Simulation summary

Q: What does r2SCAN with HSE06's shift give for a-Ge–Sb–Te (8 at.% Ge, 38 at.% Sb and 54 at.% Te) (remark: a learned potential made the glass; this method failed a lab check: Tauc gap, between like materials)?
A: The theoretical Tauc gap is 0.483 eV.

Task: estimate the r2SCAN with HSE06's shift result for a-La-Si-O-N (cation ratio La:Si = 88:12, N/(N+O) = 0.34) (remark: a learned potential made the glass).
Answer: theoretical Tauc gap 3.14 eV and refractive index at 633 nm 2.308

Q: What does r2SCAN with HSE06's shift give for a-Hf-Zr-O-N (cation ratio Hf:Zr = 79:21, N/(N+O) = 0.07) (remark: a learned potential made the glass)?
A: The theoretical Tauc gap is 4.31 eV and the refractive index at 633 nm is 2.180.

Q: What does r2SCAN with HSE06's shift give for a-Hf-Zr-Sc-Y-O-N (cation ratio Hf:Zr:Sc:Y = 63:16:14:7, N/(N+O) = 0.13) (remark: a learned potential made the glass)?
A: The theoretical Tauc gap is 4.00 eV and the refractive index at 633 nm is 2.182.